Simulation summary

crystal	symmetry	case	theory	remark	result
TaN	P-6m2	free-standing 1.3 nm thick (0001) film, 9 atomic layers, both faces Ta-terminated, with 6.7 F atoms/nm² adsorbed in an ordered layer on the top face	r2SCAN meta-GGA	not checked against measurements; for the clean film: magnetic here, unlike the bulk, perhaps spuriously; for the clean film: not relaxed again in its lowest spin state	[E(slab + n F) − E(slab) − (n/2) E(F2)]/n without ZPE -5.21 eV
gas-phase allyl/hydride exchange between CpMo(CO)2(C3H5) and SiH2Cl2, forming CpMo(CO)2H and SiHCl2CH2CHCH2	-	-	transition-state theory with Eckart tunneling on ωB97M-V//ωB97X-D3(BJ)	not checked against measurements; part of the path wasn't followed, so the barrier may be higher	log10 of the per-collision reaction probability at 100 °C in the high-pressure limit -25.6; log10 of the per-collision reaction probability at 200 °C in the high-pressure limit -21.5; log10 of the per-collision reaction probability at 300 °C in the high-pressure limit -18.8; log10 of the per-collision reaction probability at 400 °C in the high-pressure limit -16.9
non-crystalline Ga-Zn oxide of metal composition Ga:Zn = 1:5	-	O atom (bonded to 4 Zn; 2.91 Å from the defect) at an O vacancy holding two H (charge +2; as one H on metal and a hydroxyl; the missing O was bonded to 4 Zn; nearest metals Zn at 1.9 Å, Zn at 2.0 Å, Zn at 2.4 Å, Zn at 2.7 Å and Zn at 3.5 Å)	r2SCAN meta-GGA	not checked against measurements; a learned potential made the glass; without the cell's charged background, about 0.2 eV higher per unit of positive charge; with the core hole its sign may differ	initial-state O 1s core-level binding energy shift relative to the O average in the defect-free film 0.49 eV; initial-state oxygen 1s core-electron binding energy minus that of the same atom without the defect 0.44 eV
corundum-type gallium oxide	-	Cu replacing Ga (CuGa), neutral charge state, spin moment 2 μB, defect density 1×10²⁰ cm⁻³	PBEsol (partly with r2SCAN force constants) + T-matrix and Boltzmann transport	the same calculation in r2SCAN missed its lab check; leaves out scattering by the defect's spin or reorientation	⟨τph-def⁻¹⟩ at 1.5 THz (IFC perturbation only) 0.13 ns⁻¹; ⟨τph-def⁻¹⟩ at 2 THz (IFC perturbation only) 0.45 ns⁻¹; ⟨τph-def⁻¹⟩ at 3 THz (IFC perturbation only) 3.2 ns⁻¹; ⟨τph-def⁻¹⟩ at 4 THz (IFC perturbation only) 13 ns⁻¹; ⟨τph-def⁻¹⟩ at 6 THz (IFC perturbation only) 11 ns⁻¹; ⟨τph-def⁻¹⟩ at 8 THz (IFC perturbation only) 18 ns⁻¹
diamond cubic Si	Fd-3m	Au on Si's site next to Te on Si's site, charge 0, spin 1/2, about Cs symmetry, nucleus: Si with 4 Si at 2.36 to 2.37 Å, 5.9 Å from the atom with the most spin, mean of 2 alike	HSE06 hybrid DFT	-	Voronoi spin population of the atom 0.035 electrons; s-projected spin magnetization within the atom's PAW sphere 0.003 electrons; p-projected spin magnetization within the atom's PAW sphere 0.013 electrons; d-orbital spin population in the atom's PAW sphere 0.001 electrons
dissociation of adsorbed CH3OH to adsorbed CH3O and H on Mo(321) with 1.8 preadsorbed acetylacetonate ligands per nm²	-	1.67 nm² cell, acac: acetylacetonate	RPBE//rev-vdW-DF2	the layer has a lower arrangement that the search missed	Ea from the adsorbed reactant 1.03 eV; transition-state energy relative to the separately adsorbed products 2.35 eV
non-crystalline Ga-Zn oxide of metal composition Ga:Zn = 1:1	-	Ga atom (bonded to 4 O at 1.82 to 1.87 Å), defect-free, melt-quenched sample 7	LAK on r2SCAN geometries	such values missed their lab check; a learned potential made the glass	nuclear quadrupole coupling constant C_Q of ⁷¹Ga 8.8 MHz
ordered Hf0.5Zr0.5O2	Pc	N–Sr complex (NO–SrHf), polar orthorhombic phase, Hf and Zr in alternate (001) planes, charge 0, spin 1/2, on the O site with 2 Hf and 1 Zr at a mean 2.11 Å, about C1 symmetry, nucleus: O with 1 N at 1.38 Å, 2 Zr at 2.26 to 2.35 Å and 2 Hf at 2.37 to 2.64 Å, 1.38 Å from the atom with the most spin	HSE06 hybrid DFT	-	p-projected spin magnetization within the atom's PAW sphere 0.114 electrons
molybdenite (molybdenum disulfide)	P63/mmc	interstitial H atom (H_i), spin magnetic moments of 0 and 1 μB in charge states +1 and 0, respectively	r2SCAN + one-dimensional multiphonon theory with HSE06 coupling	one vibration describes it poorly; from an extrapolated curve; other routes probably dominate; near or past the s-wave limit, so it only shows fast capture; such values missed their lab check badly, and real capture can be far faster	electron capture cross-section σn at room temperature via direct multiphonon emission, defect charge q = +1 before capture 3.4e-13 cm²
B on Si's site near the interface of SiO2 on Si(001)	-	0.6 Å into the Si from interface 1	r2SCAN meta-GGA	one site in one model; one charge is only metastable; the same calculation in HSE06 missed its lab check	Fermi energy relative to the Si VBM at which charge states +1 and 0 are equally stable -0.53 eV
4H-silicon carbide	P63mc	Al–F complex (AlSi–FC), 4H polytype, charge +2, on the C site with 4 Si at 1.89 Å and the Si site with 4 C at 1.89 to 1.90 Å, atom: C with 3 Si at 1.85 to 1.88 Å and 1 Al at 1.93 Å, 1.9 Å from the defect	r2SCAN meta-GGA	-	ground-state partial charge on carbon from Bader analysis -2.78 e; C Bader charge variation ΔQ with respect to the perfect lattice -0.05 e
theta-alumina	-	Si–H complex (Si_Al–H_i), charge +1, spin 1/2, on the Al site with 4 O at a mean 1.77 Å, about C1 symmetry, nucleus: O with 1 Si at 1.66 Å and 2 Al at 1.81 to 1.91 Å, 2.47 Å from the atom with the most spin	HSE06 hybrid DFT	this charge is never the stable one	principal component of A(¹⁷O) with the smallest absolute value -31.7 MHz; oxygen-17 hyperfine interaction tensor eigenvalue with the middle absolute value -31.9 MHz; largest-magnitude principal value of the ¹⁷O hyperfine tensor -57.4 MHz; core-polarisation term of the isotropic ¹⁷O HFCC 6.09 MHz